Calculated properties

the tetragonal AlInAs<sub>2</sub>(001) [zincblende (100)]/tetragonal ZnGeAs<sub>2</sub>(100) interface, lattice match 3 was studied in HSE06 (remark: not checked against measurements), where its barrier height for holes going from AlInAs<sub>2</sub> to ZnGeAs<sub>2</sub> equals -0.24 eV and its barrier height for electrons going from ZnGeAs<sub>2</sub> to AlInAs<sub>2</sub> equals 0.13 eV.

Within r2SCAN+rVV10, the Ru(10-11)–ML GeS interface (remark: the sheet didn't stay whole) is found to have a rigid work of separation of 3.675 J/m², an out-of-plane spacing between the 2D layer and the electrode of 1.689 Å, a WF of the contact of 5.032 eV and a vacuum level shift on adding the 2D layer of -0.852 eV.